When AuAg2(0001) surface [P-3m1, no. 164] (7.2 Å slab) is calculated with revPBE (remark: doubtful), the electronic density of states near the Fermi level (within about 0.2 eV) is 0.317 states/eV per atom.
When a two-dimensional crystal of CrAsSe4 [P2/m, no. 10] (N = 2 layers) is calculated with rev-vdW-DF2, the electronic density of states near the Fermi level (within about 0.2 eV) is 0.486 states/eV per atom, the spin polarization near the Fermi level is 23.21 % and the largest on-site spin moment is 2.305 μB.
We ran PBE on PdNiAl3(11-20) surface [P3m1, no. 156] (4.1 Å slab) and found that its electronic density of states near the Fermi level (within about 0.2 eV) is 0.550 states/eV per atom.
When B20 MnSi(001) surface (4.5 Å slab) is calculated with PBE, the electronic density of states near the Fermi level (within about 0.2 eV) is 0.629 states/eV per atom, the spin polarization near the Fermi level is -18.70 % and the largest on-site spin moment is 2.799 μB.
When the (10-10) surface of GaAl [R-3m] (10.1 Å film) is calculated with PBE+D3 (remark: doubtful), the electronic density of states near the Fermi level (within about 0.2 eV) is 0.348 states/eV per atom.
We ran LDA+SOC on a two-dimensional crystal of HfSTe [P3m1, no. 156] (N = 5 layers) and found that its electronic density of states near the Fermi level (within about 0.2 eV) is 0.245 states/eV per atom.
When NiAl3(11-20) surface [R-3m, no. 166] (5.7 Å slab) is calculated with r2SCAN+rVV10, the electronic density of states near the Fermi level (within about 0.2 eV) is 0.520 states/eV per atom.
We ran r2SCAN on the (10-10) surface of VMoN2 [P63/mmc] (12.1 Å film) and found that its electronic density of states near the Fermi level (within about 0.2 eV) is 0.459 states/eV per atom.
We ran PBE on Ti2Cd(110) surface [I4/mmm, no. 139] (8.1 Å slab) and found that its electronic density of states near the Fermi level (within about 0.2 eV) is 1.397 states/eV per atom.
We ran LDA on the (100) surface of orthorhombic NiGe [Pnma] (10.8 Å film) and found that its electronic density of states near the Fermi level (within about 0.2 eV) is 0.462 states/eV per atom.
We ran PBEsol on the (001) surface of TiMoAl4 [C2/m] (6.0 Å film) and found that its electronic density of states near the Fermi level (within about 0.2 eV) is 0.654 states/eV per atom.
When WMoGeSi3 [P4mm, no. 99] is calculated with PBEsol, the electronic density of states near the Fermi level (within about 0.2 eV) is 0.120 states/eV per atom.
We ran PW91 on CoFe3(110) surface [P4/mmm, no. 123] (7.9 Å slab) and found that its electronic density of states near the Fermi level (within about 0.2 eV) is 0.743 states/eV per atom, its spin polarization near the Fermi level is -43.90 % and its largest on-site spin moment is 2.783 μB.
When CrAu4(110) surface [I4/m, no. 87] (9.2 Å slab) is calculated with PW91, the electronic density of states near the Fermi level (within about 0.2 eV) is 0.498 states/eV per atom, the spin polarization near the Fermi level is 39.11 % and the largest on-site spin moment is 3.639 μB.
We ran optB86b-vdW on the (110) surface of TiGeSi [F222] (6.3 Å film) and found that its electronic density of states near the Fermi level (within about 0.2 eV) is 0.515 states/eV per atom.
When TiP-type HfP(11-20) surface [P63/mmc, no. 194] (3.6 Å slab) is calculated with r2SCAN, the electronic density of states near the Fermi level (within about 0.2 eV) is 0.398 states/eV per atom.
When CrGeTe2(001) surface [Pnnm, no. 58] (8.1 Å slab) is calculated with PBEsol, the electronic density of states near the Fermi level (within about 0.2 eV) is 0.278 states/eV per atom, the spin polarization near the Fermi level is 98.81 % and the largest on-site spin moment is 3.660 μB.
We ran PW91 on GaAlSb2 [Cm] and found that its electronic density of states near the Fermi level (within about 0.2 eV) is 0.418 states/eV per atom.
We ran LDA on CdI2-type FeBr2 [P-3m1, no. 164] and found that its electronic density of states near the Fermi level (within about 0.2 eV) is 1.182 states/eV per atom, its avg. Fermi velocity v_F is 0.939 10⁵ m/s, its spin polarization near the Fermi level is -100 % and its largest on-site spin moment is 3.438 μB. Experimentally, it has an ordered moment of 4.4 μB (CdI2 type, for Fe, extrapolated to 0 K).
We ran LDA on Au2PbP2(110) surface [Cmcm, no. 63] (6.4 Å slab) and found that its electronic density of states near the Fermi level (within about 0.2 eV) is 0.373 states/eV per atom.
When CoAl6(001) surface [Immm, no. 71] (9.8 Å slab) is calculated with LDA, the electronic density of states near the Fermi level (within about 0.2 eV) is 0.316 states/eV per atom.
We ran PBE on rocksalt SnAs(001) surface (11.4 Å slab) (remark: doubtful) and found that its electronic density of states near the Fermi level (within about 0.2 eV) is 0.448 states/eV per atom.
When BaSi2(11-20) surface [P6/mmm, no. 191] (10.2 Å slab) is calculated with LDA, the electronic density of states near the Fermi level (within about 0.2 eV) is 0.319 states/eV per atom.
We ran r2SCAN on TiV3Al2C2(11-20) surface [P3m1, no. 156] (7.3 Å slab) and found that its electronic density of states near the Fermi level (within about 0.2 eV) is 0.588 states/eV per atom.